Calculated properties

Calculations on WSc6O12 (R-3) with r2SCAN yield a computed dE_g/d ln V of -0.54 eV and a hydrostatic pressure coefficient of Eg of 3.0 meV per GPa.
With r2SCAN, we obtain for chalcopyrite AlCuTe2 a computed dE_g/d ln V of -5.62 eV, a hydrostatic pressure coefficient of Eg of 100.2 meV per GPa and a computed change in the minimum direct gap per unit volumetric strain of -5.66 eV.
With r2SCAN+U, we obtain for MnNiTb2O6 (P2_1/c) (remark: 4f levels left out; 4f moments left out) a computed dE_g/d ln V of -1.59 eV, a hydrostatic pressure coefficient of Eg of 8.1 meV per GPa and a relative increase in magnetic moments upon 1% volume expansion of 0.23 %.